Computed values

Within r2SCAN, HfZrN₃ (Pbam) is found to have an E_form of -1.54 eV/atom.